First-principles data

At the DFT-r2SCAN level, Sc4Co3Zn in P4/mmm, tetragonal shows an electronic density of states at the Fermi level N(E_F) of 0.56 per eV per atom.
According to DFT-r2SCAN, La3Ni8Sn in R3m, rhombohedral has an electronic density of states at the Fermi level N(E_F) of 0.71 per eV per atom.
According to DFT-r2SCAN, BiPt2O6 in P-31m, trigonal has an electronic density of states at the Fermi level N(E_F) of 0.23 per eV per atom.
According to r2SCAN+rVV10, Y2SeBr2 in R-3m, rhombohedral has an electronic density of states at the Fermi level N(E_F) of 0.38 per eV per atom.
According to DFT-r2SCAN, WMo2Cr in P4mm, tetragonal has an electronic density of states at the Fermi level N(E_F) of 0.46 per eV per atom.
According to DFT-r2SCAN, Y3Mg3Ni2 in C2/m, monoclinic has an electronic density of states at the Fermi level N(E_F) of 0.80 per eV per atom.
At the DFT-r2SCAN level, ScRhPdSb in F-43m shows an electronic density of states at the Fermi level N(E_F) of 0.51 per eV per atom.
At the DFT-r2SCAN level, Ni14RhCu in Amm2, orthorhombic shows an electronic density of states at the Fermi level N(E_F) of 1.20 per eV per atom.
At the DFT-r2SCAN level, Ni5RhSe8 in F-43m, cubic shows an electronic density of states at the Fermi level N(E_F) of 0.43 per eV per atom.
At the DFT-r2SCAN level, V3W in P4/mmm, tetragonal shows an electronic density of states at the Fermi level N(E_F) of 1.21 per eV per atom.
At the r2SCAN+rVV10 level, ZrNbSe4 in P2/m, monoclinic shows an electronic density of states at the Fermi level N(E_F) of 0.41 per eV per atom.
At the DFT-r2SCAN level, Y2Pd6As3 in P-62m, hexagonal shows an electronic density of states at the Fermi level N(E_F) of 0.38 per eV per atom.
According to DFT-r2SCAN, YAgAl3 in I-4m2, tetragonal has an electronic density of states at the Fermi level N(E_F) of 0.22 per eV per atom.
At the DFT-r2SCAN level, Ba2Ag3Ga5 in P-4m2, tetragonal shows an electronic density of states at the Fermi level N(E_F) of 0.41 per eV per atom.
At the DFT-r2SCAN level, ZrAgSi in P-6m2, hexagonal shows an electronic density of states at the Fermi level N(E_F) of 0.54 per eV per atom.
According to DFT-r2SCAN, Y4CoIr in C2/c has an electronic density of states at the Fermi level N(E_F) of 0.55 per eV per atom.
According to DFT-r2SCAN, La3Pt2ZnIn3 in P-62m has an electronic density of states at the Fermi level N(E_F) of 0.38 per eV per atom.
According to DFT-r2SCAN, PdCu5 in C2/m, monoclinic has an electronic density of states at the Fermi level N(E_F) of 0.30 per eV per atom.
According to DFT-r2SCAN, Co2Pd5Pt4 in P2/m has an electronic density of states at the Fermi level N(E_F) of 0.94 per eV per atom.
According to DFT-r2SCAN, Au8Zn3 in C2/m, monoclinic has an electronic density of states at the Fermi level N(E_F) of 0.24 per eV per atom.
At the DFT-r2SCAN level, Pd9InBi2 in P4/mmm, tetragonal shows an electronic density of states at the Fermi level N(E_F) of 0.31 per eV per atom.
According to DFT-r2SCAN, La2CuAl7 in P4mm, tetragonal has an electronic density of states at the Fermi level N(E_F) of 0.27 per eV per atom.
At the r2SCAN+rVV10 level, Rb3U3GeSe8 in R-3m shows an electronic density of states at the Fermi level N(E_F) of 0.27 per eV per atom.
At the r2SCAN+rVV10 level, La4PtPSe2 in P2/m, monoclinic shows an electronic density of states at the Fermi level N(E_F) of 0.72 per eV per atom.